Simulation summary

hexagonal La₂O₃ [P3̄m1, no. 164], Si_La–Ge_La complex, charge 0, C1 but nearly Cs symmetry, local vibrational mode: the 2nd highest of 4 found about its light atoms / DFT-r2SCAN (remark: its lab check passed, but had no case like this) / Δω_harm (²⁸Si→³⁰Si at defect Si) -12.7 cm⁻¹
4H-SiC, Nᵢ–As_Si complex, 4H polytype, charge 0, C1 symmetry, local vibrational mode: the highest of 2, an asymmetric C-N-Si stretch / DFT-r2SCAN / harmonic wavenumber shift Δν for ¹⁵N-for-¹⁴N substitution at the defect's nitrogen atom -28.0 cm⁻¹ / ¹²C→¹³C isotope shift of the harmonic frequency for one C atom 1.42 Å from the defect's N -14.2 cm⁻¹
Ga1 N1, Fe_Ga–B_Ga complex, charge 0, C1 symmetry, local vibrational mode: the highest of 7 / DFT-r2SCAN (remark: may lie within the host's longitudinal optical band) / change in harmonic wavenumber when the defect's boron-11 atom is replaced by boron-10 15.1 cm⁻¹
In1 P1, Si_In–Mg_In complex, charge 0, Cs symmetry, local vibrational mode: the 10th highest of 12 found about its light atoms, in a phonon gap / DFT-r2SCAN (remark: its lab check passed, but had no case like this; further local modes may be missing) / Δω_harm (²⁸Si→³⁰Si at defect Si) -1.4 cm⁻¹ / ²⁴Mg → ²⁶Mg isotope shift of the harmonic frequency (defect Mg atom substituted) -0.4 cm⁻¹